unsupported (100) nanosheet comprising 6 cationic layers of orthorhombic Pca21-ZrO2, polar axis c, 1×2 cell, bare, doped with 1 Al for Zr and 1 interstitial H per 51 Å² cell, dopants in the middle layers | one-shot HSE06 on r2SCAN+rVV10 orbitals and geometries (remark: not checked against measurements; the doped film is only metastable) | dopant solution energy (sources: corundum and H2O, sink: monoclinic ZrO2): 0.655 eV per Al